DFT results

r²SCAN predicts that Mg2Y3Sn (P-3m1) has a B_0 of 53 GPa.
PBE+U gives Sr2Fe2Ti4O13 (C2/m) a net magnetization of 0.0 μB/atom.